{"compound": "MgCd₂S₃", "space_group": "Cmc2₁, No. 36", "system": "(100) face, 6.1 Å film", "method": "r2SCAN+D3(BJ)", "computed energy gap [eV]": 2.91}
{"compound": "moganite (SiO₂)", "space_group": "C2/c, No. 15", "system": "Yb substitutional on Si (YbSi) (site 2 of 2), 1 in 12", "method": "GAM", "net spin magnetisation per cell [Bohr magnetons]": 2.001, "highest spin moment of any atom [Bohr magnetons]": 0.732}